Simulation summary

Formula, Space group, System, Functional, Result
hexagonal ZrRuSi, "P-62m, no. 189", -, DFT-r2SCAN, density of states within about 0.2 eV of the Fermi level 0.426 states/eV per atom
cubic CaLaAuGa, "F-43m, no. 216", -, DFT-r2SCAN, density of states within about 0.2 eV of the Fermi level 0.590 states/eV per atom; mean Fermi velocity 5.195 10⁵ m/s
NbW7, P4/mmm, at 12 GPa, OFR2, density of states within about 0.2 eV of the Fermi level 0.363 states/eV per atom
trigonal Co2Cu3In5, "P3m1, no. 156", pressurized to 12 GPa, DFT-r2SCAN, density of states within about 0.2 eV of the Fermi level 0.458 states/eV per atom; spin polarisation near the Fermi level -23.10 %; largest spin moment on one atom 1.367 μB